Simulation summary

Bi1 Pt1 Se1 (space group #198)
functional: r²SCAN+rVV10
net magnetization: 0.0 Bohr magnetons per atom